ThIrAl (space group P-62m), Al and Ir on each other's sites, charge: 0
functional: r²SCAN
E_f (close antisite pair): 2.41 eV

V3NbO8 (space group Cm), paired Nb-on-V and V-on-Nb antisites, charge: 0
functional: r2SCAN+U
E_f (close antisite pair): -0.54 eV